the gas-phase dissociation ZrCl3(OEt)⁺ → ZrCl3⁺ + OEt by ωB97M-V//ωB97X-D3(BJ) (remark: not checked against measurements; a structure keeps a stray imaginary mode) -> 0 K dissociation energy 2.54 eV
gas-phase dissociation InF3(PMe3)⁻ → InF2(PMe3) + F⁻ by ωB97M-V//ωB97X-D3(BJ) (remark: not checked against measurements) -> 0 K dissociation energy 2.56 eV
the reaction NH3* + I* → NH2* + HI* on Si-terminated TaSi2(10-12) by rev-vdW-DF2 (remark: this method missed its lab check; the surface itself rearranges) -> Ea relative to separately adsorbed reactants 1.56 eV
a free-standing (010) film of 6 cation layers cut from monoclinic (P21/c) ZrO2, with 1 × (O replaced by 2 Cl) on each face per 27 Å² cell by r²SCAN+rVV10 (remark: not checked against measurements) -> cation interlayer distance d_1,2, counted from the surface and averaged over the two sides of the slab 2.632 Å, cation interlayer distance d_2,3, counted from the surface and averaged over the two sides of the slab 2.615 Å, cation interlayer distance d_3,4, counted from the surface and averaged over the two sides of the slab 2.622 Å